{"compound": "Ag₂AlBSe₄", "space_group": "I4̄, no. 82", "method": "HSE06 hybrid DFT", "computed band gap [eV]": 2.35}
{"compound": "ZnPo", "space_group": "F-43m", "method": "B3LYP", "computed band gap [eV]": 0.40}
{"compound": "Ti₃As₄O₁₂", "space_group": "Ccc2, no. 37", "method": "HSE06 hybrid DFT", "computed band gap [eV]": 3.07}
{"compound": "BaSi6ON8", "space_group": "Imm2", "method": "HSE06 hybrid DFT", "computed band gap [eV]": 5.62}